r2SCAN+rVV10 run on MgCp2 adsorbed on hydroxylated α-Al2O3(0001), with 15.3 bridging OH per nm², adsorbed without dissociation, 0.73/nm² (remark: not checked against measurements; partly dissociated, with a bond stretched by over 18%) finished: adsorption energy (negative if bound) = -0.80 eV
RPBE//rev-vdW-DF2 run on the reaction Ru(C2H5)Cp(CO)2(g) + 2 CH3CH2OH(g) → Ru(s) + 2 CH3CHO(g) + 7/2 C2H4(g) + 2 CO(g) (remark: this method missed its lab check, putting depositions too far uphill) finished: ΔE_elec of reaction = 3.37 eV, ΔG_rxn (200 °C, each gas at 1 bar) = -0.53 eV, ΔG_rxn (300 °C, each gas at 1 bar) = -1.24 eV, ΔG_rxn (400 °C, each gas at 1 bar) = -1.94 eV
HSE06 ΔSCF on r2SCAN geometries run on zinc-blende GaAs in F-43m, N on As's site, charge 0, atom: Ga with 1 N at 2.07 Å and 3 As at 2.50 to 2.51 Å, 2.1 Å from the defect (remark: such values missed their lab check, which had only other elements; one k-point can split like atoms by about 0.3 eV) finished: ΔBE(Ga 2p) vs. defect-free bulk = 0.31 eV
PBEsol run on C-doped Σ13 (510)[001] symmetric tilt grain boundary in fcc Cu, 0.98 nm² per solute atom (remark: only its sign in r2SCAN was checked against measurements) finished: effect of solute on work of separation, per solute atom, Rice-Wang (positive = cohesion-enhancing, negative = embrittling), ground-state solute site on either fracture surface = -0.12 eV
r2SCAN+rVV10 run on α-cristobalite SiO2(101) terminated by 4.9 non-geminal single silanol groups per nm², reaction O-Hf(OMe)3* + H2S → O-Hf(OMe)2(SH)* + MeOH (co-reactant's ligand exchange; following O-H* + Hf(OMe)4 → O-Hf(OMe)3* + MeOH; the grafted Hf is bonded to one O and one OH of the surface), A = 1.63 nm² per surface cell finished: d(H–O) at the TS (bond formed) = 1.36 Å, d(Hf–S) at the TS (bond formed) = 2.81 Å, TS bond length of the S–H bond that is cleaved = 1.54 Å, TS bond length of the Hf–O bond that is cleaved = 2.18 Å, lower bound on the imaginary frequency of the transition state = 519 1/cm
ωB97X-D3(BJ) run on gaseous SiI(OMe)2⁻, singlet, anion of: iododimethoxosilicon finished: vibrational zero-point energy = 2.334 eV
r2SCAN+rVV10 run on Si-doped zinc-blende AlN (18.8% of cation sites) with 6.25% compensating cation vacancies, 0 GPa, Al36Si9N48 quasirandom supercell, single configuration finished: mean Bader charge on Al atoms = 2.50 e, mean Bader charge on Si atoms = 3.15 e, mean Bader charge on N atoms = -2.46 e
HSE06 run on oxygen-vacancy–fluorine complex near the interface of an amorphous Al2O3 film on amorphous InGaZnO4, within non-crystalline InGaZnO4, 1.6 Å from interface no. 2 (remark: one site in one model; includes a wider rearrangement of the stack; a lower structure may be missing; not checked against measurements) finished: E_reaction (passivation, F2 reservoir) at EF = E_midgap of amorphous InGaZnO4, negative for exothermic = -2.80 eV, energy change on passivation from HF, evolving 1/2 H2, with the Fermi level at midgap of amorphous InGaZnO4 (exothermic < 0) = 0.10 eV
r2SCAN molecular dynamics run on hydroxylated monoclinic HfO2(-111), with 2.3 terminal OH and 2.3 bridging OH per nm², then modified (OH replaced by Cl: 0.8 per nm²), recoil ejection of Cl from the surface, 1.31 nm² slab at 0 K, outermost Cl launched along the outward normal, 3 bonds to substrate Hf (remark: not checked against measurements; the fragment may still share charge with the slab where its flight was stopped; from the kinematics of one elastic head-on hit from behind, so not a sputtering threshold) finished: lowest helium ion kinetic energy that can impart the threshold recoil = 16.7 eV, lowest neon ion kinetic energy that can impart the threshold recoil = 6.60 eV, lowest argon ion kinetic energy that can impart the threshold recoil = 6.13 eV, lowest krypton ion kinetic energy that can impart the threshold recoil = 7.30 eV, lowest xenon ion kinetic energy that can impart the threshold recoil = 9.12 eV, threshold electron energy for knock-on ejection = 90.6 keV
r2SCAN run on amorphous indium gallium zinc oxide with an atomic ratio of In:Ga:Zn = 2:3:1, O atom (bonded to 2 In, 1 Ga and 1 Zn; 3.27 Å from the defect) at an O vacancy (charge 0; the missing O was bonded to 1 In, 1 Ga and 1 Zn; nearest metals Ga at 1.4 Å, Zn at 2.0 Å, In at 2.0 Å, In at 3.3 Å and Zn at 3.4 Å) (remark: not checked against measurements; a learned potential made the glass; with the core hole its sign may differ) finished: O 1s XPS binding energy shift (initial-state approximation) referenced to the mean of all O sites in the defect-free film = 0.00 eV, initial-state oxygen 1s core-electron binding energy minus that of the same atom without the defect = -0.14 eV
RPBE//rev-vdW-DF2 run on elementary step SiIOCH(CH2N(CH3)2)(CH3)* → dmap* + SiI* on NiSi(111) with Ni/Si termination, dmap: 1-dimethylamino-2-propoxide (remark: not checked against measurements) finished: reaction energy at infinite separation of the adsorbed species = -1.00 eV
transition-state theory on ωB97M(2)//PBE0-D3(BJ) run on gas-phase reaction Si(OMe)3(OiPr) → SiH(OMe)3 + Me2CO (remark: not checked against measurements) finished: lg(k∞/s⁻¹) at T = 200 °C = -20.0, lg(k∞/s⁻¹) at T = 300 °C = -14.2, lg(k∞/s⁻¹) at T = 400 °C = -10.1